Simulation summary

Within r2SCAN with a full core hole, an O atom (neighbours Ga at 1.81 Å (which has 4 O), In at 2.07 Å (6 O), In at 2.26 Å (6 O)) in a-InGaZnO$_4$ cooled at a rate of 270 × 10¹² K/s (non-defective cell, melt-quench realization 1, spectrum broadened by 1 eV, photon energies calibrated using the experimental ZnO peak) (remark: not checked against measurements; a learned potential made the glass) is found to have an O K-edge absorption cross section at the 1st of 3 peaks of 1.04 Mb, an O K-edge XAS peak cross-section (peak 2 of 3) of 0.81 Mb and an O K-edge XANES peak cross-section (peak 3 of 3) of 0.64 Mb.